formula; space group; functional; remark; maximum zone-center phonon frequency (no LO-TO splitting) [1/cm]
C9H17NO6; P21; r2SCAN+rVV10; without LO-TO splitting; 3601